{"formula": "Br2 Ni5 O12 Te4", "sg": "C2/c, #15", "xc": "r2SCAN+U+rVV10", "CBM effective mass [mₑ]": 15.00}
{"formula": "NaPuWO4(SeO4)", "sg": "I-4", "xc": "r2SCAN meta-GGA", "CBM effective mass [mₑ]": 2.70}